- nickel disilicide (I4/mcm): GGA-PBEsol electron-phonon resistivity at 300 K 14 μΩ·cm [experimental value: NiSi2 (Fm-3m): resistivity = 50 μΩ cm (approximate)]
- TaV (P4/nmm), 2 + 2 superlattice: GGA-PBEsol electron-phonon resistivity at 300 K 28 μΩ·cm
- Al2TaZn (I-4m2), on the lattice of WZnAl2: GGA-PBEsol electron-phonon resistivity at 300 K 12 μΩ·cm
- Ti6BAs2 (P-62m): r²SCAN (remark: doubtful) electron-phonon resistivity at 300 K 42 μΩ·cm
- Al4ScTi2 (I4/mmm): GGA-PBEsol electron-phonon resistivity at 300 K 31 μΩ·cm
- AlAuMg4 (I422): GGA-PBEsol electron-phonon resistivity at 300 K 10 μΩ·cm
- Al3In2NiY3 (P-62m): r²SCAN electron-phonon resistivity at 300 K 28 μΩ·cm
- AuHfZn2 (F-43m): r²SCAN electron-phonon resistivity at 300 K 30 μΩ·cm
- B2CoN2NiY2 (P-4m2): r²SCAN electron-phonon resistivity at 300 K 28 μΩ·cm
- NbCo4Al5 (P4/mmm): r²SCAN electron-phonon resistivity at 300 K 11 μΩ·cm
- InSc2Zn (Pmmm): GGA-PBEsol electron-phonon resistivity at 300 K 27 μΩ·cm
- CoO2Pd delafossite, +2.4% shear strain between [11-20] and [1-100]: r²SCAN electron-phonon resistivity at 300 K 5 μΩ·cm [experimental value: unstrained CoO2Pd (delafossite, R-3m): resistivity = 2 μΩ cm (in the basal plane, 298 K)]
- MgSc2Al (Fm-3m): GGA-PBEsol electron-phonon resistivity at 300 K 23 μΩ·cm
- Ti2NbV3N6 (R3): r²SCAN (remark: doubtful: differences from other cells or methods may come from unequal k-meshes, smearings or other settings) electron-phonon resistivity at 300 K 61 μΩ·cm
- CuPt2 (I4/mmm): r²SCAN electron-phonon resistivity at 300 K 11 μΩ·cm
- Ba2CuZn (R3m): r²SCAN electron-phonon resistivity at 300 K 46 μΩ·cm
- C4VW3 (Cmm2): GGA-PBEsol electron-phonon resistivity at 300 K 18 μΩ·cm
- Sc2VC2 (C2/c): r²SCAN electron-phonon resistivity at 300 K 39 μΩ·cm
- Ti4CN3 (Pmmm): r²SCAN electron-phonon resistivity at 300 K 18 μΩ·cm
- Al5Ni4Ti (P4/mmm): r²SCAN electron-phonon resistivity at 300 K 13 μΩ·cm
- AgAu3 (Pmm2): GGA-PBEsol electron-phonon resistivity at 300 K 3 μΩ·cm
- pyrite-type osmium dioxide: r²SCAN electron-phonon resistivity at 300 K 21 μΩ·cm [experimental value: OsO2 (P42/mnm): resistivity = 60 μΩ cm (single crystal, 300 K, approximate)]
- palladium (Fm-3m): GGA-PBEsol electron-phonon resistivity at 300 K 8 μΩ·cm [experimental value: resistivity = 11 μΩ cm (293 K)]
- C2In2WZr3 (P3m1): GGA-PBEsol electron-phonon resistivity at 300 K 32 μΩ·cm